{"formula": "BiInSTe2", "sg": "R3m", "xc": "r2SCAN meta-GGA", "remark": "doubtful: it includes the strain energy of another functional's geometry", "formation energy from the elements [eV atom⁻¹]": -0.4}
{"formula": "SnGeSi6", "sg": "Cm", "case": "Cm order with 67% unlike pairs", "xc": "DFT-LDA", "formation energy from the elements [eV atom⁻¹]": 0.1}
{"formula": "PbMgSe2", "sg": "P3m1", "xc": "DFT-LDA", "remark": "doubtful: it includes the strain energy of another functional's geometry", "formation energy from the elements [eV atom⁻¹]": -0.8}
{"formula": "ZrTaPtZn", "sg": "P4mm", "xc": "rev-vdW-DF2", "remark": "doubtful: it includes the strain energy of another functional's geometry", "formation energy from the elements [eV atom⁻¹]": -0.3}
{"formula": "manganese(IV) oxide", "sg": "Fd-3m", "xc": "r2SCAN meta-GGA", "remark": "doubtful: it includes the strain energy of another functional's geometry", "formation energy from the elements [eV atom⁻¹]": -1.9, "expt.": "MnO2 (pyrolusite, P42/mnm): formation enthalpy = -520 kJ/mol (298 K)"}
{"formula": "Ge3S4Se2", "sg": "P-3m1", "xc": "r2SCAN meta-GGA", "remark": "doubtful: it includes the strain energy of another functional's geometry", "formation energy from the elements [eV atom⁻¹]": -0.2}
{"formula": "SnCdSe2", "case": "isolated sheet", "xc": "GGA-PBE", "formation energy from the elements [eV atom⁻¹]": -0.4}
{"formula": "Ga2SbBr", "sg": "P-6m2", "xc": "DFT-LDA", "remark": "doubtful: it includes the strain energy of another functional's geometry", "formation energy from the elements [eV atom⁻¹]": -0.2}
{"formula": "Pt3S2Se4", "sg": "P-3m1", "xc": "optB88-vdW", "remark": "doubtful: it includes the strain energy of another functional's geometry", "formation energy from the elements [eV atom⁻¹]": -0.4}
{"formula": "Hf3Ni20B6", "sg": "Fm-3m", "xc": "GGA-PBE", "formation energy from the elements [eV atom⁻¹]": -0.5}
{"formula": "SRO327", "sg": "I4/mmm", "xc": "TPSS", "remark": "doubtful: it includes the strain energy of another functional's geometry", "formation energy from the elements [eV atom⁻¹]": -2.0}
{"formula": "Cr3Si-type V3Ge", "xc": "SevenNet-0 (machine-learned potential)", "formation energy from the elements [eV atom⁻¹]": -0.3, "expt.": "formation enthalpy = -141.2 kJ/mol (cubic, 298 K)"}
{"formula": "Tl2BiAsSnS6", "sg": "P3", "xc": "DFT-LDA", "formation energy from the elements [eV atom⁻¹]": -0.4}
{"formula": "wurtzite SiGe", "sg": "P63mc", "xc": "SCAN", "formation energy from the elements [eV atom⁻¹]": 0.0}
{"formula": "Na3PS4", "sg": "I-42m", "xc": "PET-MAD-S 1.6+D3(BJ) (machine-learned potential)", "formation energy from the elements [eV atom⁻¹]": -1.1}
{"formula": "h-BN", "sg": "P63/mmc", "xc": "MACE-MPA-0 (machine-learned potential)", "remark": "doubtful: it includes the strain energy of another functional's geometry", "formation energy from the elements [eV atom⁻¹]": -1.3, "expt.": "formation enthalpy = -252.3 kJ/mol (hexagonal, 300 K)"}
{"formula": "Rb2CaSnIBr5", "sg": "Pmmm", "xc": "PBE+D3(BJ)", "remark": "doubtful: it includes the strain energy of another functional's geometry", "formation energy from the elements [eV atom⁻¹]": -1.8}
{"formula": "AuCu2Sn3", "sg": "P-3m1", "xc": "PW91", "formation energy from the elements [eV atom⁻¹]": -0.1}
{"formula": "PtNi2GeSi2", "sg": "Pmm2", "xc": "GGA-PBE", "formation energy from the elements [eV atom⁻¹]": -0.3}
{"formula": "chromium(III) metaphosphate", "sg": "Cc", "xc": "PBE+U", "formation energy from the elements [eV atom⁻¹]": -2.6}
{"formula": "Cd2SnGeO6", "sg": "R3", "xc": "LAK", "remark": "doubtful: it includes the strain energy of another functional's geometry", "formation energy from the elements [eV atom⁻¹]": -1.8}
{"formula": "AlTaO4", "sg": "P-4m2", "xc": "r2SCAN meta-GGA", "remark": "doubtful: it includes the strain energy of another functional's geometry", "formation energy from the elements [eV atom⁻¹]": -3.0}
{"formula": "Rh2MnSi", "sg": "Fm-3m", "xc": "GGA-PBE", "formation energy from the elements [eV atom⁻¹]": -0.5}
{"formula": "Ga2SeS", "sg": "P-6m2", "case": "P-6m2 ordered phase, 0% dissimilar pairs", "xc": "r2SCAN meta-GGA", "remark": "doubtful: it includes the strain energy of another functional's geometry", "formation energy from the elements [eV atom⁻¹]": -0.7}